BaSr₂Ti₃O₉ in No. 123; GGA-PBEsol; calculated smallest direct gap: 2.087 eV
HfZrSi₂O₈ in No. 111, at the lattice parameters of HfZrTi₂O₈; DSH; calculated smallest direct gap: 3.204 eV; median energy of the optical transitions: 10.81 eV
MgCd3SeSTe2 in Cm; r²SCAN; calculated smallest direct gap: 1.333 eV
SnGeSi2O8 in Pm, on the lattice of TiGeSi2O8; evGW0@PBEsol; calculated smallest direct gap: 5.644 eV
Zr₃Pd₄Sb₄ in No. 121; HSE; calculated smallest direct gap: 1.373 eV
C₇H₁₀NO₅P in No. 2, under 2 GPa pressure; optB88-vdW; calculated smallest direct gap: 3.437 eV
C₂₂H₁₀Cl₄N₂ in No. 2, under 1.5 GPa pressure; sX-LDA; calculated smallest direct gap: 1.651 eV
ordered AlP₀.₂₅As₀.₇₅ in No. 38; LDA; calculated smallest direct gap: 1.318 eV